* corundum (aluminum oxide), Co$_\text{i}$ defect, charge +2, spin 3/2, about Ci symmetry, nucleus: Al with 6 O at 1.83 to 2.03 Å, 3.7 Å from the atom with the most spin, mean of 2 alike: PBEsol on HSE06 geometries (remark: the isotropic part lacks core polarization) isotropic ²⁷Al HFCC 1.84 MHz, axial part b of the aluminum-27 hyperfine interaction (A∥ = A$_{iso}$ + 2b) 0.52 MHz
* wurtzite AlN (P63mc), Cr on Al's site, charge +2, spin 1/2, about Cs symmetry, nucleus: Al with 4 N at 1.87 to 1.97 Å, 3.12 Å from the atom with the most spin, mean of 2 alike: DFT-HSE06 (remark: the isotropic part lacks core polarization) isotropic ²⁷Al HFCC 10.3 MHz, axial part b of the aluminum-27 hyperfine interaction (A∥ = A$_{iso}$ + 2b) 1.44 MHz